| Formula | Symmetry | System | Method | Remark | Result |
|---|---|---|---|---|---|
| SnZnSeTe | Pm | (001) in-plane biaxial strain of -1% | DFT (PBEsol) | - | ΔE vs. the undeformed cell 1.436 meV/atom; average in-plane stress (tensile positive) -0.759 GPa |
| TaNbV2O10 | Amm2 | (001) in-plane biaxial strain of +1% | SevenNet-l3i5+D3(BJ) (machine-learned potential) | - | ΔE vs. the undeformed cell 1.549 meV/atom; average in-plane stress (tensile positive) 1.544 GPa |
| TaWMo2Se8 | Pmm2 | +0.75% biaxial strain in the (010) plane | vdW-DF-cx | - | electronic density of states near the Fermi level (within about 0.4 eV) 0.240 states/eV per atom |
| Si3Ge3N8 | Pm | (001) in-plane biaxial strain of +2.4% | PET-OMat-S (machine-learned potential) | - | mean atomic volume 12.0 A^3/atom |
| Cd3HgS4 | Pm | - | PET-OMAD-S+D3(BJ) (machine-learned potential) | - | mean atomic volume 24.2 A^3/atom |
| Mg2CdZnO4 | Cm | - | DFT (PBE) | - | E_form -1.89 eV atom⁻¹ |
| Cd2AlIn3O8 | R-3m | +3.6% biaxial strain in the (0001) plane | HSE06@PBE | - | theoretical VBM–CBM gap 2.15 eV |
| HfPtSi | F-43m | - | PET-OMat-S (machine-learned potential) | without LO-TO splitting | highest Γ-point phonon frequency 258 1/cm |
| Ag3Pd3Sn2 | Pm | - | DFT (PBEsol) | - | mass per unit volume 10.89 g/cm^3; average nearest-neighbor distance 2.783 Å; unit cell dimension a 5.012 Å; length of lattice vector b 4.661 Å; c-axis length 5.746 Å; ∠(a, c) of the conventional cell 91.11 deg |
| BiCu2InO4 | P2/m | - | MACE-MPA-0 (machine-learned potential) | without LO-TO splitting | highest Γ-point phonon frequency 577 1/cm |
| MgSnO2 | P4/nmm | - | r2SCAN+D3(BJ) | - | E_form -2.02 eV atom⁻¹ |
| Na3V3RhO8 | C2/m | - | PBE+U | - | unit cell dimension a 10.33 Å; length of lattice vector b 6.139 Å; c-axis length 6.457 Å; ∠(a, c) of the conventional cell 122.0 deg |
| WS2 | - | sheet | PW91 | - | theoretical VBM–CBM gap 1.81 eV |
| Bi3SbTe6 | R-3m | - | PBE+D3(BJ) | - | E_form -0.20 eV atom⁻¹ |
| K4HgP2 | R-3m | - | DFT-LDA | - | frequency of the lowest Γ-point optical mode (negative values denote imaginary frequencies) 52.36 1/cm |
| FeCoNi | Imm2 | +1% uniaxial strain along [100] | MEAM (force field) | - | ΔE vs. the undeformed cell 0.658 meV/atom; uniaxial stress (tension positive) 1.814 GPa |